Calculated properties

[DFT (r2SCAN)] orthorhombic CsScHf2O6 (Imm2, #44): magnetic moment = 0.00 μB per atom
[DFT (r2SCAN)] tetragonal Ti2ReC (P4/mmm, #123): magnetic moment = 0.00 μB per atom
[DFT (r2SCAN)] hexagonal Zr3Ru3As2Se (P-62m, #189): magnetic moment = 0.00 μB per atom
[r²SCAN+rVV10] trigonal MgIn2Te3I2 (P3m1, #156): magnetic moment = 0.00 μB per atom
[DFT-PBEsol] NaYN (P4/nmm): magnetic moment = 0.00 μB per atom
[DFT-PBEsol] rhombohedral ScTa4C3 (R-3m, #166): magnetic moment = 0.00 μB per atom
[DFT (r2SCAN)] NdTiTaO6 (Pna21) (remark: 4f moments left out): magnetic moment = 0.00 μB per atom
[DFT (r2SCAN)] cubic LiPt2Al (Fm-3m, #225): magnetic moment = 0.00 μB per atom
[DFT (r2SCAN)] tetragonal CsGaF4 (P4/mmm, #123): magnetic moment = 0.00 μB per atom
[DFT (r2SCAN)] BeSbAs (Pna21): magnetic moment = 0.00 μB per atom
[hybrid DFT (HSE06)] orthorhombic Sr4SnS5 (Imm2, #44): magnetic moment = 0.00 μB per atom
[DFT (r2SCAN)] ScCl3 (R-3): magnetic moment = 0.00 μB per atom
[DFT (r2SCAN)] Mg2BeP2 (P3m1): magnetic moment = 0.00 μB per atom
[optB86b-vdW] monoclinic RbNbOI4 (C2, #5): magnetic moment = 0.00 μB per atom
[hybrid DFT (HSE06)] Cs2Cd(SeO3)2 (R-3m): magnetic moment = 0.00 μB per atom
[DFT (r2SCAN)] LiCl (P42/mnm): magnetic moment = 0.00 μB per atom
[DFT (r2SCAN)] rhombohedral NaCa2N (R-3m, #166): magnetic moment = 0.00 μB per atom
[r²SCAN+U] orthorhombic FeO (Immm, #71) (remark: the magnetic order is undecided): magnetic moment = 0.00 μB per atom
[DFT (r2SCAN)] cubic Li2AuZn (F-43m, #216): magnetic moment = 0.00 μB per atom
[vdW-DF-cx] orthorhombic Hg2GeTe3 (Cmc21, #36): magnetic moment = 0.00 μB per atom
[DFT (r2SCAN)] NbSeCl (R3m): magnetic moment = 0.00 μB per atom
[r²SCAN+rVV10] hexagonal ScBeB (P-6m2, #187): magnetic moment = 0.00 μB per atom
[r²SCAN+rVV10] RbPbSb (Imm2): magnetic moment = 0.00 μB per atom
[r²SCAN+rVV10] tetragonal NaCaAs (P4/nmm, #129): magnetic moment = 0.00 μB per atom
[r²SCAN+rVV10] monoclinic LiYSe2 (Cm, #8): magnetic moment = 0.00 μB per atom
[r²SCAN+rVV10] Pb(OH)2 (C2/c): magnetic moment = 0.00 μB per atom
[DFT (r2SCAN)] antiperovskite Ce3AlN (remark: the magnetic order is undecided): magnetic moment = 0.54 μB per atom
[vdW-DF3-opt2] trigonal BiTe2 (P-3m1, #164): magnetic moment = 0.00 μB per atom
[r²SCAN+rVV10] Rb4Ag2CdTe4 (Amm2): magnetic moment = 0.00 μB per atom
[DFT (r2SCAN)] rhombohedral Co3In2S2 (R-3m, #166): magnetic moment = 0.00 μB per atom
[vdW-DF3-opt2] orthorhombic Na2AgAlP2 (Ibam, #72): magnetic moment = 0.00 μB per atom
[DFT (r2SCAN)] tetragonal YBeSi3 (I4mm, #107): magnetic moment = 0.00 μB per atom